Calculated properties

Compound & Space group & System & Method & Remark & log₁₀ c$_v$ for 50% I trapping at 100 °C (c$_v$ in vacancies per host atom) & log₁₀ c$_v$ for 50% I trapping at 400 °C (c$_v$ in vacancies per host atom) & log₁₀ c$_v$ for 50% I trapping at 800 °C (c$_v$ in vacancies per host atom) \\
\hline
Rh & Fm$\bar{3}$m & I–vacancy complex & PBEsol on rescaled r2SCAN geometries & not checked against measurements; the small cell strains the interstitial, raising its energy & -116.0 & -64.3 & -40.2 \\
TiN & Fm$\bar{3}$m & I at a vacancy trap on the Ti sublattice & RPBE on rescaled r2SCAN geometries & not checked against measurements; the small cell strains the interstitial, raising its energy & -58.6 & -32.6 & -20.5 \\